We ran LDA on r²SCAN+rVV10 geometries on a vacuum-separated HfO2 (001) slab containing 6 cation planes and constructed from the non-centrosymmetric orthorhombic structure (space group Pca2_1) (polar axis c, in-plane lattice relaxed, with areas as cut, with 1 × (OH⁻ added on the positive face and H⁺ added on the negative face) per 26 Å² cell) (remark: not checked against measurements) and found that its E_surf (mean of both faces, relative to the crystal and free H2O at 0 K) is 1.32 J m⁻², its relative energy (references: bulk monoclinic P21/c and free H2O, 0 K) is 408.3 meV per cation and its E_rel of the parent crystal (reference: bulk monoclinic P21/c) is 48.6 meV per cation.